{"compound": "Y11Ir4In9", "space_group": "Cmmm", "method": "r²SCAN", "heat of formation [eV atom⁻¹]": -0.8}
{"compound": "Hf2TiGa2", "space_group": "P4/mbm", "method": "r²SCAN", "heat of formation [eV atom⁻¹]": -0.5}
{"compound": "tricopper antimonide (Cu3Sb)", "space_group": "Fm-3m", "observed": "Cu3Sb (phase not stated): formation enthalpy = -2.5 kcal/mol (298 K)", "method": "r²SCAN", "heat of formation [eV atom⁻¹]": 0.2}
{"compound": "Ba4SbOTe", "space_group": "Cmcm", "method": "r²SCAN+rVV10", "heat of formation [eV atom⁻¹]": -1.9}
{"compound": "Tl2PbZnBr6", "space_group": "P1", "method": "r²SCAN+rVV10", "heat of formation [eV atom⁻¹]": -1.0}
{"compound": "ZrPtCu4", "space_group": "F-43m", "method": "r²SCAN", "heat of formation [eV atom⁻¹]": -0.4}
{"compound": "Rh3Ir3Pt", "space_group": "R-3", "method": "r²SCAN", "heat of formation [eV atom⁻¹]": 0.0}
{"compound": "ZnFe(PO4)2", "space_group": "P21/m", "method": "r²SCAN+U", "heat of formation [eV atom⁻¹]": -2.0}
{"compound": "Sc2TiAlC", "space_group": "P4/mmm", "method": "r²SCAN", "heat of formation [eV atom⁻¹]": -0.6}
{"compound": "Sr2RhF7", "space_group": "P21/c", "method": "r²SCAN", "heat of formation [eV atom⁻¹]": -3.3}
{"compound": "K2TiBr4F2", "space_group": "C2/m", "method": "r²SCAN+rVV10", "heat of formation [eV atom⁻¹]": -2.3}
{"compound": "Tl2CuNiF6", "space_group": "P4/mmm", "method": "r²SCAN+U", "heat of formation [eV atom⁻¹]": -2.0}
{"compound": "LaSb3S6", "space_group": "P21/m", "method": "r²SCAN+rVV10", "heat of formation [eV atom⁻¹]": -0.9}
{"compound": "KNaReCl6", "space_group": "P-31c", "method": "r²SCAN+rVV10", "heat of formation [eV atom⁻¹]": -1.5}
{"compound": "Co3RuIr4", "space_group": "P4/mmm", "method": "r²SCAN", "heat of formation [eV atom⁻¹]": 0.0}
{"compound": "Ca2ScCrO6", "space_group": "P21/c", "method": "r²SCAN+U", "heat of formation [eV atom⁻¹]": -3.0}
{"compound": "Li2PtCl4", "space_group": "P4/mmm", "method": "r²SCAN", "heat of formation [eV atom⁻¹]": -1.3}
{"compound": "MgHfRhPt", "space_group": "F-43m", "method": "r²SCAN", "heat of formation [eV atom⁻¹]": -1.0}
{"compound": "C22H22Ag2N8O6S2", "space_group": "P-1", "method": "r²SCAN+rVV10", "heat of formation [eV atom⁻¹]": -0.2}
{"compound": "K7CaY2B15O30", "space_group": "R32", "method": "r²SCAN", "heat of formation [eV atom⁻¹]": -2.7}
{"compound": "Ag4SeF", "space_group": "P21/m", "method": "r²SCAN", "heat of formation [eV atom⁻¹]": -0.4}
{"compound": "BaRuRhAs2", "space_group": "I-4m2", "method": "r²SCAN", "heat of formation [eV atom⁻¹]": -0.9}
{"compound": "Ca2Ag3Al2", "space_group": "C2/m", "method": "r²SCAN", "heat of formation [eV atom⁻¹]": -0.3}
{"compound": "LiB2AsO6", "space_group": "R-3", "method": "r²SCAN", "heat of formation [eV atom⁻¹]": -2.1}